DFT results

crystal & theory & remark & length of the breaking Rh-C bond in the transition state [Å] & C-O bond length in the transition state (forming bond) [Å] & TS imaginary mode frequency with a frozen slab (absolute value) [cm⁻¹] & net Bader charge of the adsorbate at the transition state [e] & E$_{ZPE}$(TS) − E$_{ZPE}$(IS) [eV] \\
\hline
RhCl(CO)$_2$* + O* → RhCl(CO)* + CO$_2$* step on the (211) surface of Rh & rev-vdW-DF2 & the saddle is only one stage's, and another may be higher; DFT didn't follow the whole path & 1.98 & 1.74 & 464 & -1.05 & -0.01 \\